Computed values

| Formula | Space group | System | Theory | Remark | Result |
|---|---|---|---|---|---|
| trigonal GaAlNAs | P3m1 | at the lattice parameters of GaAlNP | DFT-PBEsol | - | density of states within about 0.2 eV of the Fermi energy 0.126 states/eV per atom |
| tetragonal SnZr2CGe2 | I-4m2 | - | DFT-PBE | - | density of states within about 0.2 eV of the Fermi energy 0.423 states/eV per atom |
| In2LiGe | F-43m | - | DFT-PBEsol | doubtful | density of states within about 0.2 eV of the Fermi energy 0.531 states/eV per atom; Fermi velocity averaged over the Fermi surface 7.624 10⁵ m/s |
| trigonal NiPd | P-3m1 | uniaxially strained by -2.25% along [1-100] | DFT (LDA) | - | density of states within about 0.2 eV of the Fermi energy 2.033 states/eV per atom; Fermi velocity averaged over the Fermi surface 1.966 10⁵ m/s; spin polarization near EF -74.36 %; maximum atom-resolved spin moment 0.789 μ_B |